Simulation summary

Calculations on neutral H in an interstitial position (Hᵢ) in AlV₃C₂ (space group P6₃/mmc, No. 194) (periodic cell with 48 atoms) with DFT-r2SCAN yield a density of states within about 0.4 eV of the Fermi energy of 0.485 states/eV per atom.

Calculations on a Cd atom occupying an Al lattice site (Cd_Al) in AlY₄S₃ (space group Cmmm, No. 65) (substituted fraction x = 1/4) with DFT-PBEsol yield a density of states within about 0.4 eV of the Fermi energy of 0.407 states/eV per atom.

With revTPSS, we obtain for a neutral Nb monovacancy (V_Nb) (site 1 of 2) in TiNb₂SiC₄ (space group P3m1, No. 156) (periodic cell with 32 atoms) a density of states within about 0.4 eV of the Fermi energy of 0.336 states/eV per atom.

Calculations on WSi₇GeC₇ (space group Cm, No. 8) (closely spaced dopants) with DFT-r2SCAN yield a density of states within about 0.4 eV of the Fermi energy of 0.169 states/eV per atom.

Calculations on a Cu atom occupying an Au lattice site (Cu_Au) (next to 6 Al) in Al₅Au₅Sr₂ (space group Pmmm, No. 47) (substituted fraction x = 1/10) with r2SCAN+SOC yield a density of states within about 0.4 eV of the Fermi energy of 0.354 states/eV per atom.

Calculations on Li substituting for Zn in Ni2ZnAl2 (space group P4/mbm) (12.5% Li) with DFT-r2SCAN yield a density of states within about 0.4 eV of the Fermi energy of 0.269 states/eV per atom.

Calculations on Sn₂Mg₂Ba (space group P4/nmm, No. 129) with DFT-PBEsol yield a density of states within about 0.4 eV of the Fermi energy of 0.283 states/eV per atom.

Calculations on Ta5VPt2 (space group P-4m2) with SCAN+rVV10 yield a density of states within about 0.4 eV of the Fermi energy of 0.842 states/eV per atom, a spin polarization P close to the Fermi level of 11.88 % and a largest atomic spin magnetic moment of 1.071 μB.

With DFT-r2SCAN, we obtain for Rh₂₅Zr₂ (space group R-3m, No. 166) (long dopant–dopant distance) a density of states within about 0.4 eV of the Fermi energy of 1.237 states/eV per atom and an E_int of the pair (< 0 for attraction) of 0.162 eV.

With DFT-HSE06, we obtain for a Cd atom occupying an In lattice site (Cd_In) in InZr₄Ge (space group P4/mcc, No. 124) (with 25% cadmium) a density of states within about 0.4 eV of the Fermi energy of 0.673 states/eV per atom.

Calculations on Sn₄Rh₅Ir₃ (space group Pm, No. 6) with DFT-HSE06 yield a density of states within about 0.4 eV of the Fermi energy of 0.431 states/eV per atom and an enthalpy of mixing ΔH_mix from the Pnma end members Rh₂Sn and Ir₂Sn of 1.077 meV/atom.

With HISS, we obtain for PbLaO (space group P4/nmm, No. 129) (remark: doubtful) a density of states within about 0.4 eV of the Fermi energy of 0.194 states/eV per atom.